| Formula | System | Method | Remark | Result |
|---|---|---|---|---|
| thermal ALD of Ru on Ru(0001) from Ru(dmbd)(CO)3, then CH3OH | doses: 10 Pa for 2 s then 100 Pa for 10 s, with 5 s purges, dmbd: 2,3-dimethylbutadiene | a mean-field microkinetic model on r²SCAN+rVV10//rev-vdW-DF2 (worse than guessing on published processes) | this model missed its lab check; the model has no sink for the precursor's carbon, so any that stays limits growth; no growth of Ru, with solid C favoured; that may be false, as this functional puts deposition too far uphill | net per-cycle Ru growth at 200 °C 0.00 atoms/nm²; net per-cycle Ru growth at 300 °C 0.00 atoms/nm² |
| thermal ALD growth of RuSi by alternating exposure of Ru/Si-terminated CsCl-type RuSi(110) to RuCl₄ and then SiH₄ | doses: 10 Pa for 2 s then 100 Pa for 10 s, with 5 s purges | a mean-field microkinetic model on r²SCAN+rVV10//rev-vdW-DF2 (worse than guessing on published processes) | this model missed its lab check; growth from the precursor alone may be false; some by-products' volatility is assumed; the precursor may be bound too weakly, as this method favours another spin; self-limited growth, off the film's composition; the amount may depend on the film's assumed reach; the outcome rests on a by-product's vapour pressure, which is very unsure | net per-cycle Ru growth at 400 °C 25 atoms/nm²; net per-cycle Si growth at 400 °C 38 atoms/nm² |